[r2SCAN+rVV10] Ni12AlAgCu2 (P-1, No. 2) (remark: doubtful: it includes the strain energy of another functional's geometry): E_form = 0.00 eV per atom
[r2SCAN+SOC] Ga2Al3As4Sb (Imm2, No. 44) (remark: doubtful: it includes the strain energy of another functional's geometry): E_form = -0.48 eV per atom
[MACE-MPA-0 (machine-learned potential)] VCr8 (I4/mmm, No. 139): E_form = -0.02 eV per atom
[MS2] CsRbCu2F6 (I422, No. 97) (remark: doubtful: it includes the strain energy of another functional's geometry): E_form = -1.97 eV per atom
[PET-OMat-S+D3(BJ) (machine-learned potential)] Re2SSe2Te (P-1, No. 2), freestanding sheet, 1 layer thick: E_form = -0.28 eV per atom
[optB88-vdW] MgInVCl6 (P312, No. 149) (remark: doubtful: it includes the strain energy of another functional's geometry): E_form = -1.67 eV per atom
[LDA] LiCuRuBr6 (R3, No. 146): E_form = -0.87 eV per atom
[r2SCAN] La4InTe3 (I4/mmm, No. 139): E_form = -1.56 eV per atom
[HSE06] Y2MnAsO8 (I-4m2, No. 119): E_form = -2.42 eV per atom
[PET-OMat-S (machine-learned potential)] Ni2SeTe2 (P-1, No. 2): E_form = -0.16 eV per atom
[r2SCAN] Ru3RhAl4 (P4/mmm): E_form = -0.85 eV per atom
[r2SCAN+D3(BJ)] In4GaAs2Sb3 (I-4m2, No. 119) (remark: doubtful: it includes the strain energy of another functional's geometry): E_form = -0.24 eV per atom